Computed values

[LAK] HfPd3Si5 (space group #44) (remark: doubtful: it includes the strain energy of another functional's geometry): E_f = -0.06 eV atom⁻¹